Computed values

cubic perovskite lead(II) titanate by r2SCAN meta-GGA -> modulus of elasticity in shear 103 GPa, Young's modulus of elasticity 263 GPa, Poisson's ratio (μ) 0.27, ρ_calc 8.26 g cm⁻³, B 193 GPa, universal anisotropy index A^U 0.02; vs measured: PbTiO3 (P4mm): Young's modulus = 81 GPa (298 K), density = 7.78 g/cm³ (ceramic), bulk modulus = 81.56 GPa; PbTiO3 (perovskite, P4mm): Poisson's ratio = 0.2 (ceramic, approximate)
C14H16N10O8S2 [P-1] by r²SCAN+rVV10 -> electric field gradient Vzz at S -20.3 ×10²¹ V/m², η of the EFG at S 0.42, S NQCC (absolute value) 34.0 MHz, highest-frequency S NQR line 17.5 MHz
strontium cobalt boride SrCo₄B₄ [P4₂/n, tetragonal] by r2SCAN meta-GGA -> N_4d(EF) of Sr in states/(eV·Sr atom) 0.18, N_3d(EF) of Co in states/(eV·Co atom) 0.46, N_2p(EF) of B in states/(eV·B atom) 0.17
nickel platinum oxide Ni₄Pt₂O₉ [P3̄c1, trigonal] by r²SCAN+U -> net spin moment 0.40 μ_B/atom
NaBa4Ga2B8O18Br3 [P42nm] by r2SCAN meta-GGA -> barium 5p occupation number per atom 6.0, VBM-referenced center of mass of the occupied Ba 5p partial DOS -11.54 eV, gallium 4s occupation number per atom 0.5, VBM-referenced center of mass of the occupied Ga 4s partial DOS -7.48 eV, gallium 4p occupation number per atom 0.8, VBM-referenced center of mass of the occupied Ga 4p partial DOS -5.03 eV
iridium gallium tin boride Ir₆Ga₃Sn₂B₂ [P6̄2m, hexagonal] by r2SCAN meta-GGA -> shortest Ir–B bond length 2.18 Å, shortest Ir–Ga bond length 2.56 Å, shortest Ir–Sn bond length 2.76 Å
YNiSn₂ intermetallic [Immm, orthorhombic] by r2SCAN meta-GGA -> ΔHf -0.57 eV atom⁻¹
Ca2Ag5Al4 [Fmmm] by r2SCAN meta-GGA -> DOS at EF 0.39 per eV per atom
sodium protactinium telluride Na₂PaTe₃ [C2/m, monoclinic] by r²SCAN+rVV10 shifted to the HSE06 gap -> calculated optical absorption onset relative to Eg 0.04 eV, direct absorption onset at α = 10 μm⁻¹ 3.63 eV, direct absorption coefficient at 589 nm 0.00 per μm, η_max of an ideal 0.5 μm thick solar cell (direct transitions only) 9.2 %
FeNi15Ge4 [P4/mmm] by r2SCAN meta-GGA -> DOS at EF 0.46 per eV per atom
C₁₄H₁₂N₂O₄SZn [P1̄, triclinic] by r²SCAN+rVV10 -> electric field gradient Vzz at Zn 3.98 ×10²¹ V/m², η of the EFG at Zn 0.85, Zn NQCC (absolute value) 11.7 MHz, highest-frequency Zn NQR line 3.18 MHz, electric field gradient Vzz at S -3.75 ×10²¹ V/m², η of the EFG at S 0.90
C₁₄H₁₅NO₂ [P2₁, monoclinic] by r²SCAN+rVV10 -> average Bader charge of C 0.18 e, average Bader charge of H 0.07 e, average Bader charge of O -1.11 e, average Bader charge of N -1.33 e